First-principles data

T-phase (P42/nmc) ZrO2 (001) film with 8 layers of metal ions and vacuum on both sides, 3.6 × 3.6 × 5.2 Å cell setting, bare surfaces, lateral lattice parameters relaxed, areas from the unrelaxed slab by r2SCAN+rVV10 (remark: not checked against measurements; the film left that phase as it relaxed, and what it became depends on the search) => mean bond length of O bound to 2 cations (at the surface) 1.99 Å, mean Bader charge of O bound to 2 cations (at the surface) -1.25 e, mean bond length of O bound to 4 cations (at the surface) 2.23 Å, mean Bader charge of O bound to 4 cations (at the surface) -1.37 e
polar o-phase (Pca21) Hf0.5Zr0.5O2 (101) film with 8 layers of metal ions and vacuum on both sides, polar axis c, Hf and Zr in alternate planes, with 1 × (O²⁻ added on the positive face and O²⁻ taken off on the negative face) per 37 Å² cell by r2SCAN+rVV10 (remark: not checked against measurements; it may have no barrier to the lower form; only metastable) => mean bond length of O bound to 2 cations (at the polarization's positive face) 2.04 Å, mean Bader charge of O bound to 2 cations (at the polarization's positive face) -1.28 e, mean bond length of O bound to 3 cations (at the polarization's positive face) 2.10 Å, mean Bader charge of O bound to 3 cations (at the polarization's positive face) -1.28 e
polar o-phase (Pca21) HfO2 (101) film with 6 layers of metal ions and vacuum on both sides, polar along c, 1×2 lateral cell, O²⁻ excess on the positive face and equal deficit on the negative face, each 1 per 73 Å² by r2SCAN+rVV10 (remark: not checked against measurements) => mean bond length of O bound to 2 cations (at the polarization's negative face) 2.01 Å, mean Bader charge of O bound to 2 cations (at the polarization's negative face) -1.27 e, mean bond length of O bound to 3 cations (at the polarization's negative face) 2.12 Å, mean Bader charge of O bound to 3 cations (at the polarization's negative face) -1.31 e